First-principles data

Formula; Space group; Functional; Result
tetragonal Li4Ir2GaSi; P-4m2; r²SCAN; "interband ε2 (0.5 eV) 65; interband ε2 (0.75 eV) 31; interband ε2 (1 eV) 35; interband ε2 (1.25 eV) 25; interband ε2 (1.5 eV) 17; interband ε2 (2 eV) 14"
PbCu2MnCl6; R-3; HSE06; computed band gap 3.71 eV
rhombohedral Sn2O3; R-3; r2SCAN+rVV10; elastic constant (C15) -3.7 GPa
trigonal ScIr2O6; P-31m; r²SCAN; magnetic moment 0.00 μB per atom
rhombohedral CaZn2TeO6; R3; r²SCAN; computed least direct gap with spin-orbit coupling 2.77 eV
triclinic C28H40N2; P-1; r2SCAN+rVV10 shifted to the HSE06 gap; "onset of direct absorption at 1 per μm 3.51 eV; computed onset above band gap 0.04 eV; onset of direct absorption at 10 per μm 5.14 eV; direct absorption at 589 nm 0.00 per μm; efficiency of an ideal solar cell 0.5 μm thick by direct absorption 0.8 %"
monoclinic Ag2Au2Bi; C2/m; r²SCAN; resistivity times mean free path along worst axis 21.8 ×10⁻¹⁶ Ω m²
Sc4IrPd2; R-3m; r²SCAN; "states at the Fermi level per eV per atom of its element (Sc 3d) 0.36; states at the Fermi level per eV per atom of its element (Ir 5d) 0.071; states at the Fermi level per eV per atom of its element (Pd 4d) 0.072"
rhombohedral La2Mn2Co15; R-3m; r²SCAN; volume 13.4 Å³ per atom
monoclinic SrCoAs2O7; P21/c; r2SCAN+U; hole mass (at 12° from a) 22 m_e
monoclinic Cs3YF7; Cm; r²SCAN; distance to the valence top of the other spin 0.02 eV
MgPd7Sb2; I4/mmm; r²SCAN; "shear modulus 41.8 GPa; Young's modulus 114 GPa; Poisson ratio 0.36; density 9.56 g/cm³; hydrostatic bulk modulus 136 GPa; universal anisotropy index 1.0"
cubic IrHgIn3; Pm-3m; r²SCAN; "unscreened plasma energy of free electrons 2.83 eV; lowest plasmon 0.69 eV; width of clear window above plasmon 0.32 eV; sunlight absorbed by an opaque piece 57 %; daylight through a 10 nm film 20 %; mean interband ε2 from 800 to 2500 nm 2.8"
monoclinic Li6H5F; C2/m; r²SCAN; electron effective mass 0.55 electron masses
orthorhombic CaPd5B2; Immm; r²SCAN; mean interband ε2 from 800 to 2500 nm 30
orthorhombic Rb3Ag2Cl5; Immm; r2SCAN+rVV10; volume 27.1 Å³ per atom
monoclinic RbGd(SeO4)2; C2/m; r²SCAN; magnetisation 0.36 T
monoclinic Nb2Cr4Zn3C3; C2/c; r²SCAN; "nearest neighbours (Cr–C) 1.95 Å; nearest neighbours (Nb–C) 2.18 Å; nearest neighbours (Zn–Zn) 2.56 Å"
rhombohedral ordered K0.5Na0.5I; R-3m; r2SCAN+rVV10 shifted to the HSE06 gap; "onset of direct absorption at 1 per μm 4.87 eV; computed onset above band gap 0.02 eV; onset of direct absorption at 10 per μm 5.70 eV; direct absorption at 589 nm 0.00 per μm; efficiency of an ideal solar cell 0.5 μm thick by direct absorption 0.0 %"
hexagonal Zr6AuTe2; P-62m; r²SCAN; "reflectance (450 nm) 48 %; reflectance (550 nm) 55 %; reflectance (633 nm) 56 %; reflectance (650 nm) 56 %"
tetragonal Ba2Ag4SnSb3; P-4m2; r2SCAN+rVV10; "interband ε2 (3 eV) 14; interband ε2 (5 eV) 6.9"
orthorhombic SrNi2P4; Fddd; r²SCAN; "shear modulus 55.9 GPa; Young's modulus 144 GPa; Poisson ratio 0.28; density 4.68 g/cm³; hydrostatic bulk modulus 110 GPa; universal anisotropy index 0.16"
monoclinic Ca2Cu2Sn; C2/c; r²SCAN; "elastic constant (C44) 30.9 GPa; elastic constant (C55) 39.6 GPa; elastic constant (C66) 24.8 GPa; elastic constant (C15) -11.8 GPa; elastic constant (C25) 3.5 GPa; elastic constant (C35) -5.0 GPa"
cubic CrIrBe4; F-43m; r²SCAN; "nearest neighbours (Be–Be) 2.16 Å; nearest neighbours (Cr–Be) 2.54 Å; nearest neighbours (Ir–Be) 2.54 Å"